Simulation summary

Task: estimate the r2SCAN+rVV10 result for Y2Bi2O (space group C2/m).
Answer: absorption cross section per unit volume of a small sphere in water from 400 to 700 nm 13 μm²/μm³ and absorption cross section per unit volume of a small sphere in water from 700 to 1350 nm 5.6 μm²/μm³

Q: What does DFT-r2SCAN give for Nb3C2P (space group P63/mmc, hexagonal)?
A: The absorption cross section per unit volume of a small sphere in water from 400 to 700 nm is 15 μm²/μm³ and the absorption cross section per unit volume of a small sphere in water from 700 to 1350 nm is 3.7 μm²/μm³.

Task: estimate the DFT-r2SCAN result for Zr6SnBi (space group Pm-3).
Answer: absorption cross section per unit volume of a small sphere in water from 400 to 700 nm 17 μm²/μm³ and absorption cross section per unit volume of a small sphere in water from 700 to 1350 nm 5.5 μm²/μm³

Task: estimate the r2SCAN+rVV10 result for La4SnAs2Te (space group P2/m, monoclinic).
Answer: absorption cross section per unit volume of a small sphere in water from 400 to 700 nm 13 μm²/μm³ and absorption cross section per unit volume of a small sphere in water from 700 to 1350 nm 8.1 μm²/μm³

Task: estimate the r2SCAN+rVV10 result for SrCaY2Te4 (space group P2/m, monoclinic).
Answer: absorption cross section per unit volume of a small sphere in water from 400 to 700 nm 7.3 μm²/μm³ and absorption cross section per unit volume of a small sphere in water from 700 to 1350 nm 25 μm²/μm³

Task: estimate the DFT-r2SCAN result for Ba2Ag7Ga2 (space group C2/m).
Answer: absorption cross section per unit volume of a small sphere in water from 400 to 700 nm 28 μm²/μm³ and absorption cross section per unit volume of a small sphere in water from 700 to 1350 nm 4.6 μm²/μm³

Q: What does DFT-r2SCAN give for Ta2NbW (space group Fm-3m)?
A: The absorption cross section per unit volume of a small sphere in water from 400 to 700 nm is 14 μm²/μm³ and the absorption cross section per unit volume of a small sphere in water from 700 to 1350 nm is 5.3 μm²/μm³.

Q: What does DFT-r2SCAN give for PtSnGe (space group F-43m, cubic)?
A: The absorption cross section per unit volume of a small sphere in water from 400 to 700 nm is 14 μm²/μm³ and the absorption cross section per unit volume of a small sphere in water from 700 to 1350 nm is 5.9 μm²/μm³.